formula; space group; theory; result
Ga₅AlSb₅As; P3m1; PBEsol+D3; calculated energy gap 0.0 eV
ZrCdGa2; P4/mmm; r2SCAN+SOC; average volume per atom 18 Å³/atom
Ba₄Hf₃PbO₁₂; P4/mmm; HSE06 hybrid DFT; calculated energy gap 2.1 eV
TiMoRh₃Co₃; P4̄m2; r2SCAN meta-GGA; E_f -0.2 eV/atom